First-principles data

Q: What does HSE give for AsBeHSr (P3m1, trigonal)?
A: The volume is 16 Å³/atom.

Task: estimate the GGA-PBEsol result for the point defect V_Nb^× (next to 1 Ir, 12 Mn and 3 Nb) in IrMn8Nb3 (P3m1, trigonal) (36-atom supercell).
Answer: density of states within about 0.4 eV of the Fermi level 1.226 states/eV per atom

Task: estimate the HSE result for the (100) surface of KAgF3 (Pnma) (9.2 Å film).
Answer: density of states within about 0.2 eV of the Fermi level 0.169 states/eV per atom

Task: estimate the OFR2 result for CaInMg (Pnma, orthorhombic).
Answer: density of states within about 0.4 eV of the Fermi level 0.599 states/eV per atom

Q: What does r²SCAN give for the point defect V_Ga^× in GaNiTa (F-43m, cubic) (24-atom supercell)?
A: The mean outward shift of the defect site's first shell of neighbours is 0.016 Å and the largest shift of a host atom is 0.018 Å.

Task: estimate the PET-MAD-S 1.6 (machine-learned potential) result for the point defect P_Se (site 3 of 3) in Pb4S2Se3Sn (R3m, rhombohedral) (substitution level 1/12).
Answer: substitution energy 1.2 eV

Q: What does r²SCAN give for MnRh3Sc2(010) (Cmmm, orthorhombic) (13.1 Å thick film)?
A: The work function is 4.0 eV.

Q: What does HSEsol give for AsRhTe(010) (Pca2_1, orthorhombic) (12.3 Å thick film)?
A: The calculated smallest direct gap is 0.949 eV.

Q: What does HSE give for the point defect Pt_Ni (site 2 of 3) in ordered YNi2Ge1.5Si0.5 (P-4m2, tetragonal) (substitution level 1/16)?
A: The density of states within about 0.4 eV of the Fermi level is 0.385 states/eV per atom.

Q: What does HSE give for the point defect Sb_P (next to 2 Hf and 4 Zr) in ordered Hf0.25Zr0.75P (Pm-3m, cubic) (substitution level 1/16)?
A: The density of states within about 0.4 eV of the Fermi level is 0.370 states/eV per atom.

Q: What does r2SCAN+D3(BJ) give for the (11-20) surface of V4GaGeC2 (P-6m2) (5.9 Å film)?
A: The density of states within about 0.2 eV of the Fermi level is 0.724 states/eV per atom.

Q: What does r²SCAN give for NiRu4(001) (Immm, orthorhombic) (19.6 Å thick film)?
A: The work function is 4.4 eV.

Q: What does GGA-PBEsol give for Mn5Nb4Zr (P4/mmm, tetragonal)?
A: The volume is 14 Å³/atom.

Task: estimate the vdW-DF3-opt1 result for the point defect V_Sr^× in AuF4Sr (I4/mcm, tetragonal) (24-atom supercell).
Answer: density of states within about 0.4 eV of the Fermi level 0.452 states/eV per atom

Q: What does HSE give for the point defect V_Te^× (site 5 of 6) in ordered Hg0.5Zn0.5Te (P1, triclinic) (24-atom supercell)?
A: The mean outward shift of the defect site's first shell of neighbours is -0.293 Å and the largest shift of a host atom is 2.713 Å.

Q: What does PET-OMat-S+D3(BJ) (machine-learned potential) give for a neutral Ti vacancy in TiSnS2Se2 (P-3m1) (54-atom cell, from the pure elements)?
A: The formation energy is 6.5 eV.

Task: estimate the r2SCAN+rVV10 result for a neutral Se vacancy (site 3 of 4) in Ta3ReSe8 (Imm2) (24-atom cell).
Answer: mean outward shift of the defect site's first shell of neighbours 0.225 Å and largest shift of a host atom 0.428 Å

Q: What does r²SCAN give for Ag2Ba2CaS4(010) (C2/m, monoclinic) (6.1 Å thick film)?
A: The surface energy is 0.9 J/m2.

Q: What does r²SCAN give for the (100) surface of TiPtNiZn (I-4m2) (5.7 Å film)?
A: The work function is 4.4 eV.

Q: What does SCAN+rVV10 give for F6SnSr (Fm-3m, cubic) (remark: doubtful)?
A: The hole mass (harmonic mean over directions) is 6.106 m_e.

Q: What does HSE give for GaNi3Y4 (Pmm2, orthorhombic)?
A: The density of states within about 0.4 eV of the Fermi level is 0.597 states/eV per atom.

Q: What does r2SCAN+rVV10 give for Ca3PbMo2O10 (Pmm2)?
A: The median energy of the optical transitions is 7.164 eV.

Task: estimate the MACE-MPA-0 (machine-learned potential) result for La4FeOsRh2Si8 (Cm).
Answer: formation energy -0.8 eV/atom

Q: What does SevenNet-l3i5 (machine-learned potential) give for a neutral Ga-on-Al antisite (8-fold site) in Au3GaAl2 (P21/m) (24-atom cell, from the pure elements)?
A: The formation energy is 0.4 eV.